Calculated properties

* C5H6AgClN4O6 in P-1: r2SCAN+rVV10 main component V_zz of the EFG tensor at Ag -20.7 ×10²¹ V/m², (V_xx − V_yy)/V_zz at the Ag site 0.20, main component V_zz of the EFG tensor at Cl 0.33 ×10²¹ V/m², (V_xx − V_yy)/V_zz at the Cl site 0.51, absolute value of eQV_zz/h at the chlorine nucleus 0.661 MHz, highest-frequency Cl NQR line 0.345 MHz
* Eu3SbBr3 in Pm-3m: r2SCAN+rVV10 site-resolved magnetic moment (Eu) 6.89 μB, site-resolved magnetic moment (Sb) -0.10 μB